{"formula": "near-interface carbon interstitial in SiO2/4H-SiC(1-100)", "case": "0.6 Å from interface 2 inside amorphous SiO2, coordinated by 1 C + 1 O in the +2 charge state and by 1 C + 2 Si in the -2 state", "xc": "r²SCAN", "remark": "one site in one model; not converged with the cell's size; the same calculation in HSE06 missed its lab check", "Hubbard U of the defect level, U_eff, with q = -1 as the middle charge state [eV]": 0.35}
{"formula": "cubic BAs", "sg": "F-43m, No. 216", "case": "with an isotropic external pressure maintained at 8 GPa", "xc": "r²SCAN", "lattice parameter along the a axis [angstrom]": 4.704, "experiment": "BAs (cubic, F-43m) at ambient pressure: a = 4.777 Å (298 K)"}
{"formula": "otherwise hydrogen-terminated Si(110) surface", "case": "those unreacted Si-H bonds that were held in place (7 per cell) around the step PH3(g) → PH2* + H* (at two bonded surface atoms (bare Ge and bare Ge)), simulation cell of 1.3 nm²", "xc": "finite-field PBEsol", "remark": "not checked against measurements; each bond is taken as a local mode", "ΣI_IR of their stretches (before the step, E ∥ surface normal) [km/mol]": 48}
{"formula": "hydrogen-passivated Si0.5Ge0.5(100)-2×1 surface with a single H bonded to every dimer atom", "case": "etch step (*Ge)2(*SiH)Ge• + HBr(g) → (*Ge)2(*SiH)GeBr + H(g) (the dangling bond taking Br from HBr), in-plane cell area of 1.22 nm²", "xc": "r2SCAN+rVV10", "remark": "its k-points omit Γ, so the gap may be too wide; one random arrangement of the alloy", "position of the slab's highest filled level prior to reaction, with the vacuum level set to zero [eV]": -4.99, "pre-reaction lowest unoccupied energy level of the slab with respect to vacuum [eV]": -4.10, "vacuum-referenced energy of the slab's highest occupied state after reaction and desorption of any volatile product [eV]": -5.38, "slab LUMO energy vs. vacuum after reaction, with any gas-phase product removed [eV]": -3.71}
{"formula": "bixbyite In2O3", "sg": "Ia-3", "case": "N on O's site next to Zn on In's site, charge -1, C1 symmetry", "xc": "HSE06 at r2SCAN's lattice", "mean N–In distance (defect N to 3 In neighbours) [angstrom]": 2.140}
{"formula": "Si-terminated ZrSi2(021) slab with H substituted at one Si site 5.6 Å below the surface", "case": "axes c < a < b, H sits at the side of the vacancy, whose formation is included", "xc": "rev-vdW-DF2", "height of the hydrogen atom over the uppermost atoms of the pristine surface [angstrom]": -5.58, "H offset from the lattice site [angstrom]": 1.20, "H–Zr nearest-neighbour distance [angstrom]": 2.10, "H–Si nearest-neighbour distance [angstrom]": 2.47, "partial charge on H from Bader analysis [e]": -0.51, "Δr_max (host atoms) [angstrom]": 0.27}
{"formula": "indiffusion of atomic phosphorus at the silicon/titanium-terminated Ti5Si3(0001) surface", "case": "from the most stable adsorbed state of P to its most stable absorbed state at depth ≤ 2.15 Å, at 2.1 atoms/nm²", "xc": "r2SCAN+rVV10 + harmonic transition-state theory on rescaled rev-vdW-DF2 geometries and vibrations", "remark": "not checked against measurements; the slab may have a lower magnetic state", "log₁₀ k (T = 200 °C, k in s⁻¹)": -13.3, "log₁₀ k (T = 300 °C, k in s⁻¹)": -8.8, "log₁₀ k (T = 400 °C, k in s⁻¹)": -5.7}
{"formula": "α-cristobalite SiO2(101) with a single-silanol density of 4.9 nm⁻²", "case": "band of the B-O stretch of O bonded to B and Si (one mode per cell) at the reacting site after the step O-SiMe3* + BCl3 → O-BCl2* + SiMe3Cl (earlier: SiMe3(NMe2) binds at O-H and loses NMe2 as HNMe2), simulation cell of 1.6 nm²", "xc": "PBEsol", "remark": "not checked against measurements; the product may have lower forms", "integrated IR absorption intensity per cell, polarised along the surface normal [km/mol]": 380}
{"formula": "parallel bilayer of CdI2-type ZnI2 sliding from AbC AbC to AbC BcA stacking", "case": "stacking order: bottom → top, anions: uppercase", "xc": "optB86b-vdW", "remark": "not checked against measurements", "a (fixed at the monolayer value) [angstrom]": 4.030}
{"formula": "rock-salt PbSe", "sg": "Fm-3m", "case": "interstitial Mo", "xc": "DD-RSH-CAM", "remark": "this charge state isn't settled", "d_min(Mo–Se), q = +4 [angstrom]": 2.47, "d_min(Mo–Se), q = +3 [angstrom]": 2.55, "d_min(Mo–Se), q = +2 [angstrom]": 2.60}
{"formula": "aqueous cleavage of the Si-O bond of Si(CH3)3-OH (a cluster model of a low-k organosilicate) by OH⁻", "case": "3 added explicit waters, c(etchant) = 1 mol/L, along the associative path", "xc": "B3LYP-D4/C-PCM", "remark": "this method missed its lab check", "ΔG at 25 °C from the lower to the upper of the two points defining the ωB97M-V barrier [kJ mol⁻¹]": 88.8}
{"formula": "interstitial O atom in the vicinity of the a-ZrO2/a-Al2O3 interface", "case": "at a depth of 2.6 Å in amorphous Al2O3 from interface 2, bonded to 2 Al + 1 O for q = +2 and to 3 Al for q = -2", "xc": "r²SCAN", "remark": "one site in one model; one charge is only metastable; the glass itself may hold the carrier; the same calculation in HSE06 missed its lab check", "(+1/0) charge transition level above the a-ZrO2 VBM [eV]": 0.19}
{"formula": "beta-Si3N4", "case": "(Hf(Si) + Si(N)) complex, charge -2, spin 1/2, on the N site with 3 Si at a mean 1.74 Å, about C1 symmetry, nucleus: Si with 1 N at 2.21 Å and 2 Si at 2.39 to 2.46 Å, part of the defect and with the most spin", "xc": "PBEsol on HSE06 geometries", "atomic spin population (Voronoi partitioning) [electrons]": 0.269}
{"formula": "hexagonal La2O3", "case": "(Si(La) + V(O)) complex, charge +3, at a 4-fold site of O, 6-fold site of O and a 4-fold site of O, C1 symmetry, local vibrational mode: the 2nd highest of 4", "xc": "r²SCAN", "remark": "its lab check passed, but had no case like this", "²⁸Si→³⁰Si isotope shift of the harmonic frequency for the defect's Si atom [cm-1]": -12.7}
{"formula": "an extra N atom in amorphous Ru37Ta37N26", "case": "in one cell, at the most stable site, with nearby atoms Ta 2.05, Ta 2.05, Ta 2.09, Ru 2.17 Å away", "xc": "r²SCAN", "remark": "a learned potential made the glass", "lowest of the three N vibrational frequencies with host atoms fixed [cm-1]": 438, "N local vibrational mode (LVM) frequency (middle of three, fixed host) [cm-1]": 481, "vibrational frequency ν_max of N (highest of 3 modes, fixed host) [cm-1]": 627}
{"formula": "hafnon (HfSiO4)", "case": "(P(Si) + V(Hf)) complex, q = -3", "xc": "r²SCAN", "QTAIM charge of a single Hf atom 4.5 Å away from the defect centre [e]": 2.72, "average partial charge from Bader analysis of 2 oxygen atoms 4.5 Å away from the defect center [e]": -1.48}
{"formula": "4-layer stack of GaSe in AbbA CaaC AccA CbbC stacking", "case": "stacking order: bottom → top, anions: uppercase", "xc": "optB86b-vdW", "remark": "not checked against measurements", "a (fixed at the monolayer value) [angstrom]": 3.773, "potential step (top vacuum minus bottom vacuum) [mV]": 0.0, "out-of-plane 2D polarization (positive upward) [pC/m]": 0.000}
{"formula": "alpha-Ga2O3", "sg": "R-3c, No. 167", "case": "Ir(Ga) defect", "xc": "DD-RSH-CAM", "remark": "spin-orbit coupling matters here, and is left out; less sure for a partly filled d or f shell; the host's gap may be too wide", "(+2/+3) CTL above the VBM [eV]": 1.39, "(+2/+3) CTL below the CBM [eV]": 4.50, "(+1/+2) CTL above the VBM [eV]": 2.10, "(+1/+2) CTL below the CBM [eV]": 3.79, "(0/+1) CTL above the VBM [eV]": 3.10, "(0/+1) CTL below the CBM [eV]": 2.79, "experiment": "Ga2O3 (C2/m): defect level below the conduction band = 2.25 eV (single crystal, for Ir, deep donor, Ir3+/Ir4+, Ga(II) site, optical threshold, photoinduced IR absorption)"}
{"formula": "2H-MoSe2", "sg": "P63/mmc", "case": "Rh on Mo's site", "xc": "HSE06", "d_min(Rh–Se), q = +1 [angstrom]": 2.43, "Rh displacement from the ideal lattice site, charge state +1 [angstrom]": 0.29, "d_min(Rh–Se), q = 0 [angstrom]": 2.44, "Rh displacement from the ideal lattice site, charge state 0 [angstrom]": 0.28, "d_min(Rh–Se), q = -1 [angstrom]": 2.45, "Rh displacement from the ideal lattice site, charge state -1 [angstrom]": 0.27}
{"formula": "bare zinc-blende ZnS(110)", "case": "O atom (bonded to H and C, and to Zn of the surface; donating an H bond to S) of intact adsorbed MeOH, adsorbate coverage of 0.82 per nm²", "xc": "PBEsol ΔSCF on r2SCAN+rVV10 geometries", "remark": "not checked against measurements", "O 1s CLS (ref. O bonded to H and C in MeOH gas) [eV]": -0.36}
{"formula": "near-interface O vacancy in SiO2/GaN(1-100)", "case": "site in the amorphous SiO2 film, 0.7 Å off interface 1, bonds to 1 gallium and 1 silicon", "xc": "HSE06", "remark": "one site in one model; this method missed its lab check", "(+2/+1) charge transition level above the VBM of GaN [eV]": 0.32, "Ec − E(+2/+1), GaN [eV]": 2.89, "(+2/+1) charge transition level above the a-SiO2 VBM [eV]": 1.24, "CTL (+2/+1) depth below the a-SiO2 CBM [eV]": 6.24, "(+1/0) charge transition level above the VBM of GaN [eV]": 1.20, "Ec − E(+1/0), GaN [eV]": 2.01}
{"formula": "atomic N on the bare (001) surface of monoclinic ZrO2", "case": "0.93 adsorbates per nm²", "xc": "rev-vdW-DF2//r2SCAN+rVV10", "remark": "not checked against measurements; distant slab atoms move, so it may depend on the cell's size; the surface is metastable, as it has a lower form; a bond of the surface opens", "E_ads (negative for stable adsorption) [eV]": -2.63, "energy of adsorption from half an isolated N2 molecule [eV]": 2.53}
{"formula": "ferroelectric LiTaO3", "sg": "R3c, No. 161", "case": "Ni(Li) defect", "xc": "r2SCAN with HSE06 band edges", "remark": "a charge may not be stable; such peaks were too low in GaN; this method missed its lab check on levels", "luminescence peak if a centre of charge +2 captures an electron radiatively [eV]": 2.52}
{"formula": "monoclinic HfO2", "sg": "P21/c", "case": "S on O's site next to S on O's site, charge 0, on the O site with 3 Hf at 2.04 to 2.14 Å, atom: S with 5 Hf at 2.39 to 3.25 Å, 7 O at 2.72 to 3.02 Å and 1 S at 2.92 Å, part of the defect", "xc": "HSE06 ΔSCF on r2SCAN geometries", "remark": "such values missed their lab check, which had only other elements", "S 2p core-level binding energy shift relative to substitutional S on the O site in charge state 0 [eV]": 0.09}
{"formula": "zinc blende GaAs", "case": "(Be(Ga) + V(As)) complex, total magnetic moment 0 μB for q = 0 and 1 μB for q = -1, metastable configuration at q = 0", "xc": "HSE06", "remark": "one charge is never the lowest (negative U)", "mass-weighted structural difference ΔQ = (Σ mi ΔR_i²)^½ between charge states 0 and -1 [amu^½ Å]": 5.48, "maximum atomic displacement between charge states 0 and -1 [angstrom]": 0.60}
{"formula": "amorphous In-Ga mixed oxide with a molar In-to-Ga ratio of 2:1", "case": "O atom (bonded to 1 In and 2 Ga at 1.87 to 2.17 Å), defect-free, melt-quenched sample 4", "xc": "r²SCAN", "remark": "such values missed their lab check; a learned potential made the glass", "¹⁷O quadrupolar coupling constant C_Q [MHz]": 4.97, "EFG tensor asymmetry": 0.81}
{"formula": "a shorted capacitor of polar (Pca21) Hf0.5Zr0.5O2 (111) between Pt(111) electrodes", "case": "6 cation planes thick, ordered alloy, fcc Pt strained to fit the film, abrupt single-domain model, polarization counted from cubic fluorite, with 1 O added for each outermost cation at its top interface, at the top electrode", "xc": "RPBE on r2SCAN+rVV10 geometries", "remark": "the same calculation in r2SCAN+rVV10 missed its lab check; an electrode reconstructed; includes any change in the interface's bonding", "ΔΦB for electrons (P away from electrode − P toward electrode) [eV]": -0.28}
{"formula": "gaseous SOF", "case": "name: fluorooxosulfur", "xc": "G0W0@ωB97X-D3(BJ)//ωB97X-D3(BJ)", "remark": "not checked against measurements", "negative of the energy of occupied level 7 relative to vacuum, counted from the highest, degenerate levels grouped [eV]": 15.4, "negative of the energy of occupied level 8 relative to vacuum, counted from the highest, degenerate levels grouped [eV]": 17.2, "negative of the energy of occupied level 9 relative to vacuum, counted from the highest, degenerate levels grouped [eV]": 17.6, "negative of the energy of occupied level 10 relative to vacuum, counted from the highest, degenerate levels grouped [eV]": 17.9, "negative of the energy of occupied level 11 relative to vacuum, counted from the highest, degenerate levels grouped [eV]": 18.3, "negative of the energy of occupied level 12 relative to vacuum, counted from the highest, degenerate levels grouped [eV]": 22.3}
{"formula": "amorphous Al2O3 with a surface fluorine density of 7.2 nm⁻²", "case": "surface Al atom (bonded to 4 O and F; 6.3 Å below the adsorbate-free surface's top heavy atom) beside intact adsorbed MgCp2, adsorbate coverage of 0.90 per nm²", "xc": "PBEsol ΔSCF on r2SCAN+rVV10 geometries", "remark": "its lab check passed, but had no case like this; one small patch, and a learned potential made the glass; the surface is metastable, as it has a lower form; partly dissociated, with a bond stretched by over 18%; its calibration, in a metal, may not carry over; a bond of the surface opens", "BE(Al 2p3/2) relative to E_vac of the surface prior to adsorption (single-line experimental calibration) [eV]": 80.47}
{"formula": "gaseous TaCl4(NC4H8)", "case": "name: tetrachloro(pyrrolidino)tantalum", "xc": "G0W0@ωB97X-D3(BJ)//ωB97X-D3(BJ)", "remark": "not checked against measurements", "negative of the energy of occupied level 7 relative to vacuum, counted from the highest, degenerate levels grouped [eV]": 12.7, "negative of the energy of occupied level 8 relative to vacuum, counted from the highest, degenerate levels grouped [eV]": 13.0, "negative of the energy of occupied level 9 relative to vacuum, counted from the highest, degenerate levels grouped [eV]": 13.0, "negative of the energy of occupied level 10 relative to vacuum, counted from the highest, degenerate levels grouped [eV]": 13.3, "negative of the energy of occupied level 11 relative to vacuum, counted from the highest, degenerate levels grouped [eV]": 13.3, "negative of the energy of occupied level 12 relative to vacuum, counted from the highest, degenerate levels grouped [eV]": 13.3}
{"formula": "uncovered (111) face of platinum", "case": "Cl atom (bonded to 3 Pt of the surface) of the adsorbed product of the step TiCl4 → TiCl3* + Cl*, adsorbate coverage of 0.94 per nm²", "xc": "r2SCAN on r2SCAN+rVV10 geometries", "remark": "the program warned about the relaxation's electronic state; the product may have lower forms", "initial-state Bader charge of Cl (no core hole) [e]": -0.30, "Bader charge on core-ionised Cl, counting the hole's positive charge [e]": 0.04, "screening electrons gained by the adsorbate with the core hole (Bader count, which overstates charge transfer)": 0.70}
{"formula": "(CH3)3CNH2* dissociation to CH3C(CH2)(CH3)NH2* + H* on CH2CHCH2/Rh(111) with 3.0 CH2CHCH2 species/nm²", "case": "A = 1.01 nm²", "xc": "optB88-vdW//rev-vdW-DF2", "remark": "the same calculation in rev-vdW-DF2 missed its lab check on clean surfaces' barriers", "change in transition-state energy from the clean surface, with both energies relative to the gas [eV]": 0.98}